First-principles data

intermetallic Sc6IrAl5 (space group Cmmm) by DFT (r2SCAN) → absorptive part of the interband relative permittivity at 0.5 eV 28, absorptive part of the interband relative permittivity at 0.75 eV 34, absorptive part of the interband relative permittivity at 1 eV 34, absorptive part of the interband relative permittivity at 1.25 eV 33, absorptive part of the interband relative permittivity at 1.5 eV 36, absorptive part of the interband relative permittivity at 2 eV 25
lanthanum ruthenium palladium carbide (La8RuPd2C) (space group P2/m) by DFT (r2SCAN) → absorptive part of the interband relative permittivity at 0.5 eV 59, absorptive part of the interband relative permittivity at 0.75 eV 40, absorptive part of the interband relative permittivity at 1 eV 33, absorptive part of the interband relative permittivity at 1.25 eV 27, absorptive part of the interband relative permittivity at 1.5 eV 21, absorptive part of the interband relative permittivity at 2 eV 16
silver scandium telluride (AgScTe3) (space group P2_1/m) by r²SCAN+rVV10 → absorptive part of the interband relative permittivity at 3 eV 14, absorptive part of the interband relative permittivity at 5 eV 6.0
intermetallic Y2Ag2Zn3 (space group C2/m) by DFT (r2SCAN) → absorptive part of the interband relative permittivity at 0.5 eV 103, absorptive part of the interband relative permittivity at 0.75 eV 72, absorptive part of the interband relative permittivity at 1 eV 47, absorptive part of the interband relative permittivity at 1.25 eV 30, absorptive part of the interband relative permittivity at 1.5 eV 22, absorptive part of the interband relative permittivity at 2 eV 12
intermetallic HfCoIn (space group Cmcm) by DFT (r2SCAN) → absorptive part of the interband relative permittivity at 0.5 eV 52, absorptive part of the interband relative permittivity at 0.75 eV 48, absorptive part of the interband relative permittivity at 1 eV 32, absorptive part of the interband relative permittivity at 1.25 eV 26, absorptive part of the interband relative permittivity at 1.5 eV 23, absorptive part of the interband relative permittivity at 2 eV 21
intermetallic AgIn5 (space group Cmmm) by DFT (r2SCAN) → absorptive part of the interband relative permittivity at 3 eV 4.6, absorptive part of the interband relative permittivity at 5 eV 1.4
Ca2Mg2Zn (space group C2/c) by DFT (r2SCAN) → absorptive part of the interband relative permittivity at 0.5 eV 100, absorptive part of the interband relative permittivity at 0.75 eV 64, absorptive part of the interband relative permittivity at 1 eV 41, absorptive part of the interband relative permittivity at 1.25 eV 26, absorptive part of the interband relative permittivity at 1.5 eV 16, absorptive part of the interband relative permittivity at 2 eV 8.5
intermetallic Sc2CoAuGa4 (space group Amm2) by DFT (r2SCAN) → absorptive part of the interband relative permittivity at 0.5 eV 42, absorptive part of the interband relative permittivity at 0.75 eV 26, absorptive part of the interband relative permittivity at 1 eV 27, absorptive part of the interband relative permittivity at 1.25 eV 27, absorptive part of the interband relative permittivity at 1.5 eV 26, absorptive part of the interband relative permittivity at 2 eV 22
lanthanum scandium ruthenium germanide (LaScRuGe2) (space group I-4m2) by DFT (r2SCAN) → absorptive part of the interband relative permittivity at 0.5 eV 22, absorptive part of the interband relative permittivity at 0.75 eV 19, absorptive part of the interband relative permittivity at 1 eV 23, absorptive part of the interband relative permittivity at 1.25 eV 21, absorptive part of the interband relative permittivity at 1.5 eV 17, absorptive part of the interband relative permittivity at 2 eV 20
magnesium palladium phosphide (MgPdP) (space group P-62m) by DFT (r2SCAN) → absorptive part of the interband relative permittivity at 3 eV 10, absorptive part of the interband relative permittivity at 5 eV 9.5
NbAuGaAl (space group Pmmm) by DFT (r2SCAN) → absorptive part of the interband relative permittivity at 0.5 eV 26, absorptive part of the interband relative permittivity at 0.75 eV 20, absorptive part of the interband relative permittivity at 1 eV 15, absorptive part of the interband relative permittivity at 1.25 eV 14, absorptive part of the interband relative permittivity at 1.5 eV 14, absorptive part of the interband relative permittivity at 2 eV 17
intermetallic YMg3Ni2 (space group C2/m) by DFT (r2SCAN) → absorptive part of the interband relative permittivity at 0.5 eV 111, absorptive part of the interband relative permittivity at 0.75 eV 55, absorptive part of the interband relative permittivity at 1 eV 37, absorptive part of the interband relative permittivity at 1.25 eV 26, absorptive part of the interband relative permittivity at 1.5 eV 20, absorptive part of the interband relative permittivity at 2 eV 15
intermetallic RhIr2Sn4 (space group C2/m) by DFT (r2SCAN) → absorptive part of the interband relative permittivity at 3 eV 13, absorptive part of the interband relative permittivity at 5 eV 9.4
intermetallic Ta4MoRh (space group P4/mmm) by DFT (r2SCAN) → absorptive part of the interband relative permittivity at 0.5 eV 67, absorptive part of the interband relative permittivity at 0.75 eV 59, absorptive part of the interband relative permittivity at 1 eV 46, absorptive part of the interband relative permittivity at 1.25 eV 44, absorptive part of the interband relative permittivity at 1.5 eV 37, absorptive part of the interband relative permittivity at 2 eV 27
Sc3N2S (space group P-3m1) by DFT (r2SCAN) → absorptive part of the interband relative permittivity at 3 eV 2.3, absorptive part of the interband relative permittivity at 5 eV 7.8
intermetallic VNiRuRh (space group Pmmm) by DFT (r2SCAN) → absorptive part of the interband relative permittivity at 3 eV 27, absorptive part of the interband relative permittivity at 5 eV 7.0
intermetallic CaLaPdPt (space group F-43m) by DFT (r2SCAN) → absorptive part of the interband relative permittivity at 0.5 eV 12, absorptive part of the interband relative permittivity at 0.75 eV 6.7, absorptive part of the interband relative permittivity at 1 eV 8.8, absorptive part of the interband relative permittivity at 1.25 eV 21, absorptive part of the interband relative permittivity at 1.5 eV 20, absorptive part of the interband relative permittivity at 2 eV 15
lanthanum yttrium indium carbide (La2YInC) (space group P4/mmm) by DFT (r2SCAN) → absorptive part of the interband relative permittivity at 0.5 eV 28, absorptive part of the interband relative permittivity at 0.75 eV 23, absorptive part of the interband relative permittivity at 1 eV 21, absorptive part of the interband relative permittivity at 1.25 eV 22, absorptive part of the interband relative permittivity at 1.5 eV 22, absorptive part of the interband relative permittivity at 2 eV 17
Ba2Ge3Si (space group Fmmm) by DFT (r2SCAN) → absorptive part of the interband relative permittivity at 3 eV 9.4, absorptive part of the interband relative permittivity at 5 eV 6.5
intermetallic Ca2MgPt2Ga3 (space group Cm) by DFT (r2SCAN) → absorptive part of the interband relative permittivity at 0.5 eV 80, absorptive part of the interband relative permittivity at 0.75 eV 42, absorptive part of the interband relative permittivity at 1 eV 30, absorptive part of the interband relative permittivity at 1.25 eV 23, absorptive part of the interband relative permittivity at 1.5 eV 23, absorptive part of the interband relative permittivity at 2 eV 10
CaScPt (space group Pnma) by DFT (r2SCAN) → absorptive part of the interband relative permittivity at 0.5 eV 51, absorptive part of the interband relative permittivity at 0.75 eV 33, absorptive part of the interband relative permittivity at 1 eV 23, absorptive part of the interband relative permittivity at 1.25 eV 23, absorptive part of the interband relative permittivity at 1.5 eV 23, absorptive part of the interband relative permittivity at 2 eV 12
intermetallic Ba3Pt4Zn2In2 (space group P-3m1) by DFT (r2SCAN) → absorptive part of the interband relative permittivity at 3 eV 9.9, absorptive part of the interband relative permittivity at 5 eV 4.0
LaRuGa (space group Pnma) by DFT (r2SCAN) → absorptive part of the interband relative permittivity at 3 eV 14, absorptive part of the interband relative permittivity at 5 eV 7.4
intermetallic ScTaPd14 (space group P4/mmm) by DFT (r2SCAN) → absorptive part of the interband relative permittivity at 0.5 eV 84, absorptive part of the interband relative permittivity at 0.75 eV 46, absorptive part of the interband relative permittivity at 1 eV 35, absorptive part of the interband relative permittivity at 1.25 eV 27, absorptive part of the interband relative permittivity at 1.5 eV 24, absorptive part of the interband relative permittivity at 2 eV 30